DFT results

alpha-Al2O3 (space group R-3c), interstitial C, charge 0, C1 symmetry, local vibrational mode: the highest of 2, mainly a stretch of O-C
functional: RPBE at r2SCAN's lattice
remark: its lab check passed, but had no case like this
ω_harm: 1338 1/cm

β-Si₃N₄(0001) with surface densities of 6.0 nm⁻² for NH₂ and 6.0 nm⁻² for NH, loss peak (mostly the bend of NH bonded to two Si) in the infrared difference spectrum (after less before, reacting groups only, field normal to the surface, 20 cm-1 line width) of the step N-H* + MoF6 → N-MoF5* + HF, 1.5 nm² cell
functional: r2SCAN+rVV10
remark: such values missed their lab check in r2SCAN+rVV10; the product may have lower forms
harmonic vibrational wavenumber ν̃: 1226 1/cm

α-quartz SiO2 (space group P3221), B on Si's site next to interstitial Na, charge +1, C1 symmetry, local vibrational mode: the highest of 4
functional: PBEsol at r2SCAN's lattice
remark: its lab check passed, but had no case like this
ω_harm: 1360 1/cm

chlorine-terminated Si(001) 2×1 surface, band of the Si-Cl stretch of Cl bonded to Si (mixed with the Si-Si stretch of Si bonded to three Cl and Si; one mode per cell) at the reacting site after the step SiCl2(g) + Cl* → SiCl3* (at a surface Si atom), 2.4 nm² cell
functional: DFT (PBEsol)
remark: the product may have lower forms
harmonic vibrational wavenumber ν̃: 523 1/cm

AlN(10-10) with all Al on-top sites singly occupied by NH₂ and all N on-top sites by H, band of the scissor of NH2 bonded to Al (6 modes per cell) at the reacting site before the step N-H* + HfCl4 → N-HfCl3* + HCl, 0.9 nm² cell
functional: r2SCAN+rVV10
harmonic freq. (intensity-weighted avg.): 1557 1/cm
harmonic wavenumber ν̃ of the deuterated analogue (D instead of H): 1151 1/cm

baddeleyite-type HfO₂, Sn–N complex (Sn_Hf–Nᵢ), charge +3, C1 symmetry, local vibrational mode: the highest of 2
functional: RPBE at r2SCAN's lattice
remark: its lab check passed, but had no case like this; the structure may be metastable in r2SCAN
harmonic frequency calculated in the 96-atom host supercell with one k-point: 1009 1/cm

H-passivated 4H-SiC(0001) with one H per top-layer Si atom, band of the rock of CH3 bonded to Si (the 3rd highest in wavenumber of 3 such; one mode per cell) at the reacting site after the step Si-H* + SiMe3(NMe2) → Si-SiMe3* + HNMe2, 1.0 nm² cell
functional: r2SCAN+rVV10
remark: the product may have lower forms
harmonic vibrational wavenumber ν̃: 685 1/cm
harmonic wavenumber ν̃ of the deuterated analogue (D instead of H): 512 1/cm

hafnon (HfSiO₄), H interstitial defect, charge +1, C1 symmetry, local vibrational mode: the 2nd highest of 4, a bend or wag of H across its bond to O
functional: HSE06 at r2SCAN's lattice
ω_harm: 1262 1/cm

GaN, Fe–S complex (Fe_Ga–S_N), charge +1, C3v symmetry, local vibrational mode: the 2nd highest of 2, 2-fold degenerate, in a phonon gap
functional: PBEsol at r2SCAN's lattice
remark: its lab check passed, but had no case like this
ω_harm: 382 1/cm

fully passivated Ge(100)-2×1 with one OH on each dimer atom along one side of the row and one H on each along the other, band of the antisymmetric C-H stretch of CH3 bonded to N (the lower in wavenumber of 2 such; 9 modes per cell) at the reacting site after the step O-H* + Hf(NMe2)4 → O-Hf(NMe2)3* + HNMe2, 1.3 nm² cell
functional: DFT (PBEsol)
remark: the product may have lower forms
harmonic freq. (intensity-weighted avg.): 2924 1/cm

cubic Y2O3 (space group Ia-3), Si on Y's site next to a vacancy of Y, charge -2, C1 symmetry, local vibrational mode: the 3rd highest of 4, mainly a stretch of O-Si
functional: r2SCAN meta-GGA
remark: its lab check passed, but had no case like this
ω_harm: 762 1/cm
harmonic vibrational frequency with silicon-30 substituted for the defect's silicon-28 atom: 754 1/cm
harmonic vibrational frequency with ¹⁸O substituted for ¹⁶O at an O site 1.69 Å from the defect Si atom: 732 1/cm

Mo(110) (clean), band of the C-C stretch of CH3 bonded to C (mixed with the rock of CH3 bonded to C; skeletal bend at S bonded to C and three Mo; one mode per cell) at the reacting site after the step EtSH → SEt* + H* (EtSH dissociates at a bond to H), 1.1 nm² cell
functional: DFT (PBEsol)
remark: such values missed their lab check in r2SCAN+rVV10; the product may have lower forms
harmonic vibrational wavenumber ν̃: 1043 1/cm

hydroxylated MgO(111), with 13.1 bridging OH per nm², band of the O-H stretch of OH bonded to three Mg (6 modes per cell) at the reacting site before the step O-H* + MoO2Cl2 → O-MoO2Cl* + HCl, 0.9 nm² cell
functional: rev-vdW-DF2
remark: such values missed their lab check in r2SCAN+rVV10
harmonic freq. (intensity-weighted avg.): 3778 1/cm

InGaZnO4 (space group P2/m), W on In's site next to interstitial O, Ga and Zn ordered in rows, charge +3, C1 symmetry, local vibrational mode: the only one found about its light atoms, mainly a stretch of O-O
functional: r2SCAN meta-GGA
remark: its lab check passed, but had no case like this; further local modes may be missing
ω_harm: 987 1/cm
harmonic vibrational frequency with ¹⁸O substituted for ¹⁶O at the defect O atom: 956 1/cm
harmonic LVM frequency (¹⁸O instead of ¹⁶O on one atom 1.43 Å away from the defect oxygen): 964 1/cm